Q: What does r²SCAN give for Cl bound to the Si vacancy in Ni3Si [Pm-3m, no. 221] (Cl coordinated by 12 Ni)?
A: The nearest Cl–Ni separation is 2.54 Å and the off-centre distance of chlorine from the closest ideal silicon site (vacated) is 0.00 Å.